[HSE06 on r2SCAN geometries] InSb (F-43m) with Ge on 6.25% of the Sb sites (9.0×10²⁰ cm⁻³), periodic array of neutral dopants, at the undoped r2SCAN+rVV10 lattice, no spin-orbit coupling (remark: not checked against measurements): shift of the valence band edge on doping (aligned at the host's cores) = 0.115 eV, spectral weight kept by the valence band edge = 99 %, share of the valence band edge on Ge = 4.5 %, shift of the conduction band edge on doping (aligned at the host's cores) = 0.026 eV, spectral weight kept by the conduction band edge = 100 %, share of the conduction band edge on Ge = 3.3 %
[HSE06 on r2SCAN geometries] SiGe (F-43m) with Pb replacing 1.56% of the Si atoms (3.7×10²⁰ cm⁻³), periodically doped ordered alloy, neutral impurities, r2SCAN cell parameters from before doping, excluding SOC (remark: not checked against measurements): shift of the valence band edge on doping (aligned at the host's cores) = 0.037 eV, spectral weight kept by the valence band edge = 96 %, share of the valence band edge on Pb = 2.5 %, shift of the conduction band edge on doping (aligned at the host's cores) = -0.002 eV, spectral weight kept by the conduction band edge = 98 %, share of the conduction band edge on Pb = 1.0 %
[r2SCAN] InP (F-43m) with Sb replacing 1.56% of the P atoms (3.1×10²⁰ cm⁻³), without spin-orbit coupling, r2SCAN+rVV10 cell size and shape kept as before doping, periodically spaced neutral dopants (remark: not checked against measurements): shift of the valence band edge on doping (aligned at the host's cores) = 0.039 eV, spectral weight kept by the valence band edge = 95 %, share of the valence band edge on Sb = 5.4 %, shift of the conduction band edge on doping (aligned at the host's cores) = 0.017 eV, spectral weight kept by the conduction band edge = 99 %, share of the conduction band edge on Sb = 0.4 %
[LAK on r2SCAN geometries] P63mc phase of AlN incorporating 1.3×10²¹ B atoms per cm³ in place of 2.78% of its Al atoms, periodic dopants in the neutral charge state, lattice vectors of the r2SCAN-relaxed undoped host, spin-orbit effects omitted (remark: not checked against measurements): shift of the valence band edge on doping (aligned at the host's cores) = 0.068 eV, spectral weight kept by the valence band edge = 98 %, share of the valence band edge on B = 0.3 %, shift of the conduction band edge on doping (aligned at the host's cores) = -0.077 eV, spectral weight kept by the conduction band edge = 93 %, share of the conduction band edge on B = 2.7 %